| crystal | space group | case | functional | remark | result |
|---|---|---|---|---|---|
| BaAl2Si2 | Cmcm, orthorhombic | r2SCAN-relaxed structure, a < c < b | HSE06 + Boltzmann transport with a constant mean free path | the same calculation in r2SCAN missed its lab check | apparent carrier conc. n_Hall at 295 K (from magnitude of avg. R_H) 0.572 ×10²² cm⁻³; μ_H(295 K) per nm of mean free path 1.75 cm²/Vs |
| TaNi2Te2 | Pnma, orthorhombic | geometry optimized at the r²SCAN level, axis convention b < a < c | HSE06 + Boltzmann transport with a constant mean free path | the same calculation in r2SCAN missed its lab check; without dispersion, so weakly bound layers or chains may lie too far apart; the mean Hall coefficient's sign depends on the scattering that is assumed; so anisotropic that a polycrystal's value can lie far from the mean; numerically unsure, as it hardly conducts in one direction | apparent carrier conc. n_Hall at 295 K (from magnitude of avg. R_H) 1.54 ×10²² cm⁻³ |
| SrPtIn4 | Cmcm, orthorhombic | r2SCAN-relaxed structure, a < c < b | LAK + Boltzmann transport with a constant mean free path | the same calculation in r2SCAN missed its lab check | apparent carrier conc. n_Hall at 295 K (from magnitude of avg. R_H) 5.81 ×10²² cm⁻³; μ_H(295 K) per nm of mean free path 0.585 cm²/Vs |
| CrB-type WB | - | r2SCAN-relaxed structure, c < a < b | HSE06 + Boltzmann transport with a constant mean free path | the same calculation in r2SCAN missed its lab check | apparent carrier conc. n_Hall at 295 K (from magnitude of avg. R_H) 9.00 ×10²² cm⁻³; μ_H(295 K) per nm of mean free path 0.942 cm²/Vs |
| La3Sn7 | Cmmm | r2SCAN structure, axes a < c < b | HSE06 + Boltzmann transport with a constant mean free path | the same calculation in r2SCAN missed its lab check | apparent carrier conc. n_Hall at 295 K (from magnitude of avg. R_H) 2.46 ×10²² cm⁻³; μ_H(295 K) per nm of mean free path 1.04 cm²/Vs |
| SrNiGe2 | Cmcm, orthorhombic | r2SCAN-relaxed structure, c < a < b | LAK + Boltzmann transport with a constant mean free path | the same calculation in r2SCAN missed its lab check; so anisotropic that a polycrystal's value can lie far from the mean | apparent carrier conc. n_Hall at 295 K (from magnitude of avg. R_H) 9.44 ×10²² cm⁻³; μ_H(295 K) per nm of mean free path 0.472 cm²/Vs |
| La6Pd13Zn4 | Im-3m, cubic | at the r2SCAN equilibrium geometry | r2SCAN+SOC + Boltzmann transport with a constant mean free path | the same calculation in r2SCAN missed its lab check | apparent carrier conc. n_Hall at 295 K (from magnitude of avg. R_H) 1.98 ×10²² cm⁻³; μ_H(295 K) per nm of mean free path 1.12 cm²/Vs |
| YPt2Si | Pnma, orthorhombic | r2SCAN-optimized geometry, lattice parameters a > b > c | r2SCAN+SOC + Boltzmann transport with a constant mean free path | the same calculation in r2SCAN missed its lab check | apparent carrier conc. n_Hall at 295 K (from magnitude of avg. R_H) 1.19 ×10²² cm⁻³; μ_H(295 K) per nm of mean free path 1.96 cm²/Vs |